* Al4 Co1 Ir1 Rh2 [R3̄m, rhombohedral], (101̄0)-oriented surface, slab thickness = 6.0 Å: r2SCAN workfunction 4.50 eV
* Ga2 Rh2 Sr1 [P4/nmm, tetragonal], (100)-oriented surface, slab thickness = 8.7 Å: r2SCAN workfunction 3.70 eV
* Ag4 Al1 [I4/m, tetragonal], (100)-oriented surface, slab thickness = 9.5 Å: LDA workfunction 4.46 eV
* YFeB [P4/nmm], (101) surface, 12.7 Å film: PBEsol workfunction 4.25 eV
* Al1 C2 In1 V4 [P6̄m2, hexagonal], (112̄0)-oriented surface, slab thickness = 4.4 Å: HSEsol workfunction 4.30 eV
* Se1 Te3 Zr2 [P3̄m1, trigonal], free-standing 2D crystal, thickness of 2 layers: rVV10 workfunction 5.09 eV
* Hf3 Mn1 N1 [Cmcm, orthorhombic], (110)-oriented surface, slab thickness = 6.2 Å: HISS (remark: doubtful: this k-mesh is coarse for a metal) workfunction 3.30 eV
* La1 Sr2 Te3, (112̄0)-cut slab, ~9 Å slab cut parallel to {110} of the cubic parent structure, with Ca occupying the outermost Sr sites: HISS+SOC (remark: doubtful: this k-mesh is coarse for a metal) workfunction 2.92 eV